r2SCAN+rVV10//rev-vdW-DF2 gives CH$_{3}$NC(CH$_{2}$)NCH on Ru(10-11) (remark: the same calculation in rev-vdW-DF2 missed its lab check) a formation energy taking CH$_{4}$(g), NH$_{3}$(g) and H$_{2}$(g) as reference states of 3.77 eV. rev-vdW-DF2 predicts that the reaction Mo(CH2CHCH2)Cp(CO)2* → Mo(cyclo[CCHCHCHCH])(CH2CHCH2)(CO)2* + H* on Mo(321) (remark: this method puts whole depositions too far uphill) has a reaction energy with each species adsorbed separately of -0.91 eV. DFT-r2SCAN predicts that a Zn atom (bonded to 4 O; 3.58 Å from the defect) at an O vacancy holding one H (charge -1; as H on metal; the missing O was bonded to 2 Ga and 1 Zn; nearest metals Ga at 1.6 Å, Zn at 1.6 Å, Ga at 1.9 Å, Zn at 3.6 Å and Ga at 3.8 Å) in amorphous InGaZnO4 (remark: such values missed their lab check; a learned potential made the glass; metals trap two of the electrons, and in HSE06 such forms are almost never as stable as charge +1; includes a lasting rearrangement of the glass) has a C_Q(⁶⁷Zn) of 27.3 MHz and a η$_{Q}$ of 0.79. rev-vdW-DF2 predicts that the reaction Ir(CH2CHCH2)3(g) + 21 O3(g) → Ir(s) + 9 CO2(g) + 9/2 H2(g) + 21 O2(g) + 3 H2O(g) (remark: this method missed its lab check, putting depositions too far uphill) has an E$_{elec}$(products) − E$_{elec}$(reactants) of -71.40 eV, a ΔG at 200 °C with each gas at 1 bar of -82.01 eV, a ΔG at 300 °C with each gas at 1 bar of -84.14 eV and a ΔG at 400 °C with each gas at 1 bar of -86.23 eV.